{"formula": "K3Mn(CO3)As", "sg": "P21", "xc": "r2SCAN", "formation energy [eV/atom]": -1.5}
{"formula": "tetragonal Y2ThS4", "sg": "#123", "xc": "r2SCAN", "formation energy [eV/atom]": -2.2}